Calculated properties

Within DFT (PBEsol), the band of the symmetric Si-Cl stretch of Cl bonded to Si (the higher in wavenumber of 2 such; one mode per cell) at the reacting site after the step O-H* + Si2Cl6 → O-Si(SiCl3)Cl2* + HCl (SiCl3 = trichlorosilyl) on a-SiO$_2$ surface at a coverage of 4.1 OH/nm² (cell area 1.5 nm²) (remark: not checked against measurements; one small patch, and a learned potential made the glass; the product may have lower forms; less sure, as it couples to atoms that were held) is found to have an infrared intensity I$_⊥$ (per cell, field perpendicular to the surface plane) of 15 km/mol.
Within r²SCAN+rVV10, the band of the C-H stretch of CH bonded to two C (4 modes per cell) at the reacting site after the step Si-H* + CoCp2 → Si-C5H5* + CoH(C5H5) on 2×1-reconstructed (100) face of silicon with one hydrogen atom chemisorbed on every dimer atom (cell area 1.2 nm²) (remark: not checked against measurements; the product may have lower forms) is found to have an infrared intensity I$_⊥$ (per cell, field perpendicular to the surface plane) of 1.7 km/mol.